First-principles data

C₄H₂₄Cl₂N₈NiO₈Se₄ [#2], lattice parameters set to C₄H₂₄Cl₂N₈NiO₈S₄ values | PBEsol+DMFT | largest lasting moment of a d shell in the paramagnet: 1.822 μB | largest instantaneous moment of a d shell: 1.873 μB
La₂HoO₄Cl [#123] | SevenNet-0 (machine-learned potential) | volume: 18.8 Å³ per atom
ZnTa₈ [#139] | r²SCAN-L | density of states within about 0.2 eV of the Fermi level: 0.927 states/eV per atom
Ga₂SiO₅ [#62], at p = 9 GPa | r2SCAN | calculated smallest direct gap: 4.674 eV